[rev-vdW-DF2//r2SCAN+rVV10] amorphous SiO2 with 4.1 OH/nm², reaction O-[C4H12NSi]* + Ru(dmpd)2 → O-Ru(dmpd)* + [C4H12NSi]dmpd (Ru(dmpd)2 = bis(2,4-dimethylpentadienyl)ruthenium) at a full inhibitor layer of bis(dimethylamino)dimethylsilane (bound by SiMe2(NMe2)2 + H* → SiC4H12N* + C2H7N; 2.1 per nm²), slab cell with a surface area of 1.45 nm² (remark: not checked against measurements; a higher saddle may lie on the way; a spectator ligand has slipped on or left its metal; one patch of a glass that a learned potential made; the slab has a lower form): transition-state energy relative to the separated reactants = 3.86 eV, surface reaction barrier starting from the adsorbed state = 4.68 eV